At the HISS level, interstitial indium near the interface between amorphous HfO2 and the underlying amorphous In3GaZn2O8 (1.0 Å into the amorphous HfO2 from interface 1, bonded to 4 O at charge +3, bonded to 1 In + 3 O at charge +1) (remark: one site in one model; includes a wider rearrangement of the stack; not converged with the cell's size; the same calculation in HSE06 missed its lab check) shows an E(+3/+1) − E_V, with E_V of amorphous In3GaZn2O8 of 2.28 eV.
At the DFT-PBEsol level, the palladium impurity atom on the (100) facet of copper (space group Fm-3m) (Pd embedded in the topmost layer midway between steps, replacing one Cu, Pd–Pd spacing 7.6 Å parallel to the steps, which run along [011] between 11.4 Å terraces on non-reconstructed vicinal (9 -1 1)) (remark: converged only to about 0.04 eV) shows a work function change relative to the clean surface of 0.08 eV.
At the DFT-r2SCAN level, an O atom (bonded to 2 In and 1 Ga; 2.90 Å from the defect) at an O vacancy (charge 0; the missing O was bonded to 1 In, 1 Ga and 2 Zn; nearest metals Ga at 1.7 Å, Zn at 2.0 Å, In at 2.4 Å, Zn at 2.5 Å and Ga at 3.2 Å) in non-crystalline In–Ga–Zn oxide with [In]:[Ga]:[Zn] = 3:2:1 (remark: such values missed their lab check; a learned potential made the glass) shows a ¹⁷O quadrupole coupling constant (C_Q) of 5.10 MHz and a quadrupolar asymmetry of 0.50.
At the DFT-r2SCAN level, a H–Sc defect pair (H_i–Sc_Al) in aluminum nitride (total magnetization (μB): 0 for q = +1, 1 for q = 0, metastable minimum for q = +1) (remark: one charge is never the lowest (negative U); such values missed their lab check) shows a ΔE_rel at q = +1, initial geometry q = 0 of 3.17 eV and a ΔE_rel at q = 0, initial geometry q = +1 of 1.54 eV.